With PET-OMat-S (machine-learned potential), we obtain for Cl4Na2Ni in Pbam a compression modulus of 28 GPa. Calculations on AgAu5Li2 in C222 with MACE-MPA-0 (machine-learned potential) yield a compression modulus of 90 GPa. With PET-OMat-S (machine-learned potential), we obtain for Bi2NbVO8 in I-4m2 a compression modulus of 113 GPa. With DFT-LDA, we obtain for CdOS5Zn5 in P3m1 a compression modulus of 86 GPa. With PBE+D3(BJ), we obtain for AsIn2P in P-4m2 a compression modulus of 59 GPa. With EAM (force field), we obtain for CoCuAl in F-43m a compression modulus of 113 GPa. Calculations on Al5As5InP in Cm with MACE-MPA-0+D3(BJ) (machine-learned potential) yield a compression modulus of 87 GPa. With r²SCAN, we obtain for K5P3Sr2 in I4/mmm a compression modulus of 22 GPa. Calculations on Ba2O9SnSrZr2 in Cmmm with rigid-ion Morse (force field) yield a compression modulus of 171 GPa. Calculations on Cd2Hg2SeTe3 in R3m with PET-OMAD-S (machine-learned potential) yield a compression modulus of 42 GPa. Calculations on AlGaS3 in Cc with PET-MAD-S 1.6 (machine-learned potential) yield a compression modulus of 37 GPa. With PET-MAD-S 1.6 (machine-learned potential), we obtain for MoNb2S8Ti in Pm a compression modulus of 76 GPa. With GGA-PBEsol, we obtain for AgAuK4Sb2 in C2/m a compression modulus of 20 GPa. With SevenNet-0 (machine-learned potential), we obtain for RuCoAl2 in P4/mmm a compression modulus of 194 GPa. Calculations on PtAu3Ag in P1 with EAM (force field) yield a compression modulus of 153 GPa. With Stillinger-Weber (force field), we obtain for Cd6S2SeTe3 in Cm a compression modulus of 49 GPa. Calculations on Ga4PSb3 in P-43m with PBE+D3 yield a compression modulus of 53 GPa. Calculations on Bi3Co4SbZr4 in P-43m with PET-OMat-S (machine-learned potential) yield a compression modulus of 117 GPa. With SevenNet-l3i5+D3(BJ) (machine-learned potential), we obtain for F8MgZn3 in Immm a compression modulus of 102 GPa. With SevenNet-l3i5 (machine-learned potential), we obtain for Co2Cu3Ni2Pd in Pmm2 a compression modulus of 197 GPa. With GGA-PBE, we obtain for SrPbS2O6 in Pm a compression modulus of 51 GPa. Calculations on HgZnSe2 in P3m1 with Stillinger-Weber (force field) yield a compression modulus of 59 GPa. With PET-MAD-S 1.6 (machine-learned potential), we obtain for HgSeTe3Zn3 in Cm a compression modulus of 47 GPa. Calculations on MgZn3SSeTe2 in Pm with PET-OMat-S (machine-learned potential) yield a compression modulus of 47 GPa. With SevenNet-0 (machine-learned potential), we obtain for FeMnNi9Pt in Amm2 a compression modulus of 195 GPa. With r²SCAN, we obtain for F3H6LaY2 in R-3m a compression modulus of 67 GPa. With PET-OMat-S+D3(BJ) (machine-learned potential), we obtain for Ge5N8Si in I-4 a compression modulus of 200 GPa. Calculations on bcc elemental iron with MEAM (force field) yield a compression modulus of 173 GPa. As measured, it has a bulk modulus of 160 GPa (approximate). Calculations on Al2AsGaP2 in Imm2 with PBE+D3 yield a compression modulus of 79 GPa. With PBE+D3(BJ), we obtain for CdI2-type H2O2Zn a compression modulus of 58 GPa. With PET-MAD-S 1.6 (machine-learned potential), we obtain for C2N3Ti5 in C2/m a compression modulus of 259 GPa. With SevenNet-0 (machine-learned potential), we obtain for ZrWO4 in Pc a compression modulus of 140 GPa.